* one HF molecule on free-standing pristine hexagonal bilayer SiO2, in its physisorption well: r2SCAN+rVV10 net spin moment 0.00 μB
* amorphous InGaZnO4 generated with a cooling rate of 3 K/ps, Zn atom (bonded to 4 O; 3.96 Å from the defect) at an O vacancy holding one H (charge -1; as H on metal; the missing O was bonded to 2 In, 1 Ga and 1 Zn; nearest metals Zn at 1.7 Å, Ga at 1.7 Å, In at 2.0 Å, In at 2.3 Å and Zn at 3.2 Å): DFT-r2SCAN (remark: such values missed their lab check; a learned potential made the glass; it may ionize in a larger cell; metals trap two of the electrons, and in HSE06 such forms are almost never as stable as charge +1) quadrupole coupling C_Q of ⁶⁷Zn -20.6 MHz, field-gradient asymmetry η 0.38
* amorphous-phase HfO2, θ(F) = 6.7 nm⁻², reaction Hf(HCOO)* + 3 F* → Hf vacancy + HfF3(HCOO)(g) at a top Hf atom (originally bonded to 5 F and 1 O), lateral cell area of 1.19 nm²: ωB97M-V//r2SCAN+rVV10 (remark: not checked against measurements; one patch of a glass that a learned potential made; the surface is metastable, as it has a lower form) desorption energy of the etch product 4.84 eV
* the reaction NH3* → NH2* + H* on Ru(0001) precovered with 1.3 (Cp) per nm², 1.59 nm² cell: harmonic transition-state theory on rev-vdW-DF2 (remark: this method missed its lab check on clean surfaces' barriers) log10 of the forward rate constant in s⁻¹ (200 °C) 2.6, log10 of the forward rate constant in s⁻¹ (300 °C) 4.4, log10 of the forward rate constant in s⁻¹ (400 °C) 5.7, log10 of the backward rate constant in s⁻¹ (300 °C, per site at unit coverages) 1.6
* 180° domain boundary on (21-30) in wurtzite Zn0.583Mg0.417O, IDB*, kink density 1 per 2.5 cells, wall displacement via kink migration, single random-alloy realization, 216 sites: r2SCAN+rVV10 (remark: not checked against measurements) wall energy 185 mJ/m²
* amorphous indium-zinc oxide (1:5 In:Zn), O atom (neighbours Zn at 1.95 Å (which has 4 O), Zn at 1.96 Å (4 O), Zn at 1.96 Å (3 O), Zn at 2.08 Å (4 O); 2.51 Å from the defect) at interstitial H (charge 0; as H on metal; nearest metals Zn at 1.7 Å, Zn at 1.7 Å, Zn at 2.4 Å, Zn at 2.7 Å and Zn at 2.8 Å): HSE06 on r2SCAN geometries (remark: a learned potential made the glass; this form is never the stable one in HSE06) net s spin on the atom (in its PAW sphere) 0.003 electrons, net p spin on the atom (in its PAW sphere) 0.071 electrons
* silicon carbide (SiC) (P63mc), Cu occupying an interstitial site at a (4,2)-type single Shockley fault lying in the (0001) plane, polytype 6H, Zhdanov numbers along the outward normal of the Si face, net charge +1: HSE06 on r2SCAN geometries (remark: not checked against measurements) segregation energy (on the lowest site in or beside the fault, negative if bound, from the side of the polar fault on which the guest's energy is lower) -0.002 eV
* Si(111), with one Cl on each top Si atom, etch step (*Si)3SiCl + Cl(g) → (*Si)2SiCl2 + *Si• (Cl• breaking the Si-Si back bond), 1.15 nm² cell: HSE06-D3(BJ)//r2SCAN+rVV10 (remark: this method missed its lab check on barriers; its electronic state is in doubt; semilocal DFT tends to lower or remove radicals' barriers; the etchant has already bound at the start; the saddle may be that of another motion; without the halogen atom's spin-orbit coupling) transition-state energy (relative to the separated reactants) 0.01 eV
* Al(CH3)3(ads) on Mo(321): optB88-vdW//rev-vdW-DF2 (remark: the same calculation in rev-vdW-DF2 missed its lab check on binding energies; some starts fell apart, so it may be short-lived) harmonic free energy of adsorption at 10 Pa (200 °C) -1.00 eV, harmonic free energy of adsorption at 10 Pa (300 °C) -0.72 eV, harmonic free energy of adsorption at 10 Pa (400 °C) -0.44 eV
* cyclo[C(CH3)CH2CH2CHCH] adsorbed on Pt(111): rev-vdW-DF2 (remark: this method missed its lab check) formation energy (against CH4(g) and H2(g)) 3.86 eV
* isolated system of one neutral iron atom and one neutral cadmium atom, energies in the center-of-mass system, classical scattering by the repulsive branch of the lowest state identified: scalar-relativistic MP2 (remark: not checked against measurements; less sure, as one determinant describes the pair poorly; far from CCSD(T), as second order isn't enough) momentum-transfer cross section (at 100 eV) 4.26 Å², momentum-transfer cross section (at 300 eV) 2.61 Å², momentum-transfer cross section (at 1000 eV) 1.41 Å², momentum-transfer cross section (at 3000 eV) 0.764 Å²